DFT results

## R-3m Bi<sub>2</sub>Te<sub>2</sub>S(0001)/Cmcm NaAlF<sub>4</sub>(010) junction
r²SCAN+rVV10 results
interface separation energy: 0.21 J m⁻²
shortest film–substrate distance: 3.28 angstrom
interface dipole potential step ΔV: 0.15 eV

## SiGe(001)–VGe<sub>2</sub> interface
r²SCAN with HSE06 band edges results
barrier height Φ<sub>Bn</sub>: 0.69 eV
barrier height Φ<sub>Bp</sub>: 0.35 eV

## substitutional Ni on the Ti site at the C54-TiSi<sub>2</sub>(311)/Si(111) interface, 1.3×10¹⁴/cm²
r²SCAN results
remark: another sort of site lies lower; an idealized interface; this method failed its lab check
electron injection barrier at the contact: 0.32 eV
p-type Schottky barrier height: 0.46 eV

## Pb(001)/TaN(001) (rock salt structure)
r²SCAN+rVV10 results
equilibrium interfacial distance d<sub>0</sub>: 2.68 angstrom

## Fdd2 Ba<sub>3</sub>P<sub>4</sub>(110) deposited on F-43m ZnS(100)
r²SCAN+rVV10 with HSE06 band edges results
valence band offset E<sub>v</sub>(film) − E<sub>v</sub>(substrate): 1.18 eV
conduction band offset E<sub>c</sub>(film) − E<sub>c</sub>(substrate): -1.15 eV

## Immm LiC(101) contacted by P4<sub>2</sub>/mnm MoO<sub>2</sub>(100)
r²SCAN+rVV10 with HSE06 band edges results
remark: this method failed a lab check: a barrier's change between two metals on one substrate
barrier height Φ<sub>Bn</sub>: 3.66 eV
barrier height Φ<sub>Bp</sub>: 0.99 eV

## As-doped HfSi<sub>2</sub>(010)/Si(001) interface (As on Si site), 1.69×10¹⁴/cm²
HSE06 results
remark: an idealized interface; the same calculation in r2SCAN failed its lab check
electron injection barrier at the contact: 0.21 eV
p-type Schottky barrier height: 0.95 eV

## P2<sub>1</sub>3 CoSi(110)/Cc Cu<sub>2</sub>GeSe<sub>3</sub>(010) junction
r²SCAN+rVV10 results
remark: this method failed a lab check: work of separation
interface separation energy: 1.35 J m⁻²

## Cmcm TiSi2(001) on P-3m1 CaMg2As2(10-11)
r²SCAN+rVV10 results
shortest film–substrate distance: 2.64 angstrom
interface dipole potential step ΔV: 1.09 eV

## Fm-3m TaC(100) on F-43m ErAuSn(100)
r²SCAN+rVV10 results
remark: this method failed a lab check: work of separation
interface separation energy: 1.41 J m⁻²

## H-terminated diamond(001)–TiNi interface
r²SCAN with HSE06 band edges results
remark: this method failed its lab check
barrier height Φ<sub>Bn</sub>: 3.17 eV
barrier height Φ<sub>Bp</sub>: 2.13 eV

## P-4m2 InGaSb<sub>2</sub>(100) [zincblende (110)] deposited on F-43m AlP(110)
r²SCAN+rVV10 with HSE06 band edges results
valence band offset E<sub>v</sub>(film) − E<sub>v</sub>(substrate): 1.20 eV
conduction band offset E<sub>c</sub>(film) − E<sub>c</sub>(substrate): -0.96 eV